At the HISS level, a silicon vacancy close to the Si(001)/Si4O5N2 interface (3.3 Å into the Si from interface 2, at a site bonded to 4 Si, Fermi level at the VBM of Si, against Si) (remark: one site in one model; includes a wider rearrangement of the stack; not converged with the cell's size; not checked against measurements) shows a defect formation energy in charge state +2 of 2.86 eV.

According to HSE06 (relaxed in HSE06), the F_O defect in a-In-Ga-Zn-O with a cation ratio of In:Ga:Zn = 1:4:1 (at an O site originally bonded to Ga at 1.80 Å, Ga at 1.81 Å, Ga at 2.03 Å, Fermi level at the conduction band minimum, against ½F2 and ½O2) (remark: a learned potential made the glass; not checked against measurements; one site in one model; the ion has left its site, so it's more like an interstitial near a neutral vacancy) has a formation energy in charge state -1 of 0.39 eV.

According to rev-vdW-DF2, Co(iPr-amd) adsorbed on Co/Si-terminated CoSi2(110) (iPr-amd: N,N'-diisopropylacetamidinate) (remark: this method missed its lab check) has a ΔE_f [Co(s), CH4(g), NH3(g), H2(g) reference] of 4.28 eV.

According to rev-vdW-DF2, AlCl3F adspecies on the Al termination of Al3Ti(110) (remark: this method missed its lab check; some starts fell apart, so it may be short-lived) has a ΔE_f [Al(s), HCl(g), HF(g), H2(g) reference] of -6.55 eV.

At the rev-vdW-DF2 level, CCHCHCCCHO adsorbed on the Mo(111) surface (remark: this method missed its lab check) shows an energy of formation from CH4(g), H2O(g) and H2(g) of 4.89 eV.

At the rev-vdW-DF2 level, AlH(dmap) adsorbed on Al/Ni-terminated NiAl(110) (dmap: 1-dimethylamino-2-propoxide) (remark: this method missed its lab check) shows a formation energy E_f with respect to solid aluminum and gaseous CH4, H2O, NH3 and H2 of 1.63 eV.

At the rev-vdW-DF2 level, CHCCH on the Ni/Si-terminated NiSi(111) surface at an initial Si adatom coverage of 10.4 nm⁻² (1.16 nm² cell) (remark: this method missed its lab check on clean surfaces; the surface itself rearranges) shows a formation energy relative to CH4(g) and H2(g) of 3.32 eV and an adsorption energy relative to that on the clean surface (positive = destabilized) of 0.09 eV.

According to HSE06 (relaxed in HSE06), O_i in amorphous InGaZnO4 generated with a cooling rate of 270 K/ps (at a site where it rests at charge 0 as a peroxide ion, with O bonded to In at 2.16 Å, In at 2.19 Å, Zn at 2.37 Å, and O bonded to Zn at 1.96 Å, Zn at 2.06 Å, Fermi level at the conduction band minimum, against ½O2) (remark: a learned potential made the glass; not checked against measurements, and a related check on crystals missed; one site in one model) has a formation energy in charge state 0 of 0.74 eV and a formation energy in charge state -2 of -1.13 eV.

At the optB88-vdW//rev-vdW-DF2 level, Al(acac)(CH3) on the Rh(111) surface (acac: acetylacetonate) (remark: the same calculation in rev-vdW-DF2 missed its lab check) shows a ΔE_f [Al(s), CH4(g), H2O(g), H2(g) reference] of 1.47 eV.

According to optB86b-vdW on r2SCAN geometries, the neutral v_Ti defect in TiN in No. 225 (rich limits set by the pure elements or spontaneous vacancies, ignoring other compounds) (remark: not checked against measurements) has a formation energy under Ti-rich conditions of 2.52 eV and a formation energy under N-rich conditions of 0.00 eV.

According to r2SCAN+rVV10//rev-vdW-DF2, CH3CC adsorbed on Si-terminated Mo3Si(110) (remark: the same calculation in rev-vdW-DF2 missed its lab check) has a formation energy relative to CH4(g) and H2(g) of 3.78 eV.

At the rev-vdW-DF2 level, CHCCHCHC adsorbed on the W(110) surface (remark: this method missed its lab check) shows a formation energy relative to CH4(g) and H2(g) of 2.82 eV.